DFT results

rock salt Al0.75Sc0.25N with Ti on 8.33% of the cation sites and C on 8.33% of the anion sites, stress-free, one quasi-random Al32Sc12Ti4C4N44 cell
functional: HSE06 on r2SCAN+rVV10 geometries
remark: this method missed its lab check
calculated band gap (counting any defect levels): 1.7 eV

polar orthorhombic (Pca21) Hf0.5Zr0.5O2 with Sc on 12.5% of the cation sites and Mo on 6.25% of the cation sites, stress-free, one quasi-random Hf13Zr13Sc4Mo2O64 cell, lowest unconstrained path found for polarization reversal in 32 formula units
functional: HSE06 on r2SCAN+rVV10 geometries
calculated band gap (at the transition state): 3.4 eV

polar orthorhombic (Pca21) ZrO₂ with Be on 3.12% of the cation sites and compensating vacancies on 1.56% of the O sites, (001) film, 0% biaxial strain, Zr₃₁BeO₆₃ SQS cell, homogeneous polarization switching via the tetragonal phase
functional: HSE06 on r2SCAN+rVV10 geometries
calculated band gap (at the transition state): 5.6 eV